DFT results

Compound & Symmetry & System & Functional & Remark & Hole effective mass m_h* harmonically averaged over directions [m0] \\
\hline
B₃AlP₄ & Cm & - & PBEsol & - & 0.327 \\
AlNbO4 & Imm2 & +1% biaxial strain in the (001) plane & LDA & doubtful & 1.624 \\
ordered Si₀.₅Ge₀.₅O₂ & P6₃mc & - & PBEsol & doubtful & 1.807 \\
ordered In₀.₅Al₁.₅O₃ & R3 & - & PBE & - & 2.241 \\